First-principles data

PBEsol predicts that interstitial B at the Σ11 (113)[1-10] symmetric tilt grain boundary in fluorite CoSi2 (solute coverage 1.07 atoms/nm²) (remark: not checked against measurements; the solute's site lies off the boundary plane) has a minimum E_seg with respect to an equivalent bulk CoSi2 site (negative if bound) of 0.00 eV.